Calculated properties

formula	space group	system	functional	remark	effective mass of electrons [m_e]
MgRbAs	#129	-	DFT (r2SCAN)	-	0.16
PtCs2Sb2	#63	-	DFT (r2SCAN)	-	0.58
BiBa2H	#129	-	DFT-PBEsol	-	0.16
Pb4BeS3Se2	#139	-	DFT-PBEsol	-	0.55
C20H10N4O2	#2	under 4 GPa pressure	SG4	-	1.30
NiMnTe2O8	#164	-	DFT (r2SCAN)	doubtful	1.96
TaCaNO2	#123	-	SCAN	-	0.40
Li2RbCsBr4	#44	-	optPBE-vdW	-	0.38
davemaoite (CaSiO3)	#221	under 6 GPa pressure	DFT (r2SCAN)	-	0.40
ZnHgCd3S5	#160	-	mBEEF	-	0.15
Cd4PbSe5	#160	-	TPSS	-	0.19
C11H15CuCl2N2O2	#1	under 2 GPa pressure	mTASK	doubtful	5.22